Computed values

r2SCAN+rVV10 run on amorphous SiO2 surface bearing 4.1 OH groups per nm², reaction [C2H3O2]* + Ru(dmbd)(CO)3 → [C2H3O2]Ru(dmbd)(CO)2* + CO (Ru(dmbd)(CO)3 = tricarbonyl(2,3-dimethylbutadiene)ruthenium) at a full inhibitor layer of acetic acid (bound by AcOH + OH* → C2H3O2* + H2O; 3.4 per nm²), less one molecule per cell,, surface cell area 1.45 nm² (remark: an unconfirmed saddle; one patch of a glass that a learned potential made; the slab has a lower form) finished: transition-state Ru–O distance (reacting atoms) = 2.59 Å, transition-state Ru–C distance (reacting atoms) = 2.49 Å
HSE06 on r2SCAN geometries run on low-density a-InGaZnO4 (ρ = 5.53 g/cm³), In atom (bonded to 4 O; 3.54 Å from the defect) at an O vacancy (charge 0; the missing O was bonded to 1 In, 1 Ga and 2 Zn; nearest metals Ga at 1.6 Å, Zn at 1.8 Å, In at 2.2 Å, Zn at 2.6 Å and Ga at 3.5 Å) (remark: such values missed their lab check, which had only other elements; a learned potential made the glass) finished: ¹¹⁵In quadrupolar coupling constant C_Q = -193 MHz